HSE06-D3(BJ)//r²SCAN+rVV10 with a CCSD(T) cluster correction predicts that the reaction O-AlMe2* + tBuOH → O-AlMe(OtBu)* + CH4 (co-reactant's ligand exchange; following O-H* + AlMe3 → O-AlMe2* + CH4; the grafted Al is bonded to one O and one OH of the surface) on α-cristobalite SiO2(101) with a single-silanol density of 4.9 nm⁻² (cell area 1.63 nm²) (remark: not checked against measurements) has a ΔE_ads of the pre-reaction complex (negative when bound) of -1.10 eV, an E(separated products) − E(separated reactants) of -1.18 eV, a reaction energy ΔEr before product desorption, referenced to the separated reactants of -1.45 eV and a desorption energy of the gas-phase product of 0.27 eV.